Calculated properties

PbSnSeTe(112̄0) slab [R3m], film thickness 4.4 Å
functional: SCAN
remark: doubtful: it includes the strain energy of another functional's geometry
surface energy: 0.20 J m-2

NbW₂Mo₂ intermetallic [Cm], (010) surface plane, film thickness 4.5 Å
functional: DFT (r2SCAN)
remark: doubtful: it includes the strain energy of another functional's geometry
surface energy: 3.03 J m-2

IrO2 [P42/mnm], neutral O vacancy, 24-atom cell, O-rich
functional: MACE-MPA-0 (machine-learned potential)
formation energy: 3.86 eV

B₆N₃AsP₂ [Cm], Ge incorporated on the P sublattice (site 2 of 2), 1 in every 4 substituted
functional: GFN1-xTB (tight binding)
electronic density of states near the Fermi level (within about 0.4 eV): 0.056 states/eV per atom